Calculated properties

| Formula | Space group | Case | Functional | Remark | Result |
|---|---|---|---|---|---|
| zinc copper sulfide (ZnCuS$_{2}$) | P-4m2 | - | DFT-r2SCAN | doubtful: the cell and its end members may not have kept one structure | energy of mixing ΔE$_{mix}$ (reference states: ZnS and CuS, both in space group F-43m) 53.35 meV per atom |
| Bi$_{4}$Ge$_{3}$O$_{12}$ | I-43d | As$_{Bi}$, 1 in 8 | DFT-HSE06 | - | lattice parameter a 10.60 Å; ⟨d⟩ from the doped site to its 3 NNs 1.812 Å; change in average atomic volume 0.015 % |
| Al2PBi | I-42d | - | DFT-HSE06 | - | computed largest spacing between adjacent energy levels near the Fermi level 1.462 eV; computed energy of the lowest unoccupied state relative to the highest occupied state 1.462 eV |
| Ca$_{4}$BiTe$_{2}$I | I4/mmm | neutral I$_{Ca}$ (next to 2 Bi, 2 I and 2 Te), 32-atom cell | DFT-r2SCAN | doubtful | net magnetic moment of the simulation cell (spin only) 0.410 μ_B; maximum site-projected spin moment 0.105 μ_B |
| ordered In$_{0.75}$Ga$_{0.25}$P$_{0.5}$Sb$_{0.5}$ | Pm | neutral V$_{In}$ (site 1 of 3), 32-atom cell, from the pure elements | DFT-r2SCAN | - | energy of formation 1.9 eV |
| strontium nickel hydride (SrNiH$_{6}$) | R-3m | - | DFT-HSE06 | - | computed largest spacing between adjacent energy levels near the Fermi level 3.066 eV; computed energy of the lowest unoccupied state relative to the highest occupied state 3.066 eV |
| YZrPSe | R3m | neutral Se$_{i}$, 28-atom cell, from the pure elements | BLYP | doubtful: it includes the strain energy of another functional's geometry | energy of formation 3.7 eV |
| half-Heusler HfRhAs | F-43m | (110) surface, 10.6 Å film | PET-MAD-S 1.6 (machine-learned potential) | - | surface energy σ 1.9 J m-2 |
| intermetallic Zr$_{2}$AuZn | I4/mmm | neutral Zr$_{i}$, 32-atom cell | optB88-vdW | - | electronic density of states near the Fermi level (within about 0.4 eV) 0.872 states/eV per atom |
| ordered CdSn$_{0.5}$Ge$_{0.5}$P$_{2}$ | I-4 | (100) facet, 11.6 Å film | DFT-PBEsol | - | surface energy σ 0.7 J m-2 |
| Sr2PbO4-type Cd$_{2}$SnO$_{4}$ | - | neutral Cd$_{i}$, 28-atom cell | DFT-HSE06 | - | computed largest spacing between adjacent energy levels near the Fermi level 1.165 eV; computed energy of the lowest unoccupied state relative to the highest occupied state 0.000 eV |
| Sr$_{2}$Ti$_{2}$AsSbOF$_{2}$ | I4mm | (100) facet, 4.0 Å film | HISS+SOC | doubtful: this k-mesh is coarse for a metal | ionisation energy 3.7 eV |